Simulation summary

MoIr3Si5 [P3m1]; DFT (r2SCAN); cell volume per atom 15.7 Å³/atom
FeSnAl [I4mm]; HSE03; max. atomic spin moment ms 1.789 Bohr magnetons
C18H16N2S4 [P-1]; DFT (r2SCAN); average electron effective mass 1.06 m_0
plutonium(III) oxysulfide (Pu2O2S) [P-3m1], +2.4% uniaxial strain parallel to [0001]; optPBE-vdW; max. atomic spin moment ms 4.971 Bohr magnetons; E(ε) − E(0) 3.759 meV per atom; uniaxial tensile stress (negative in compression) 3.003 GPa
Hf6PtAl2 [P-62m]; MVS; theoretical band gap Eg 0.00 eV
NaSrSbCl6 [P312]; DFT-PBEsol; lowest Γ-point phonon frequency excluding acoustic modes (imaginary reported as negative) 14.18 cm⁻¹; orientationally averaged electronic relative permittivity εr,∞ 3.300; orientationally averaged refractive index in the long-wavelength limit 1.817; double refraction (ne − no) -0.084
ScICl [P-1]; DFT (LDA) (remark: doubtful: it includes the strain energy of another functional's geometry); energy relative to the C2/m ordering -0.389 meV per atom
Re3Fe2Ni2 [Imm2], at 15 GPa; DFT-PBEsol; net spin moment 0.34 μB per atom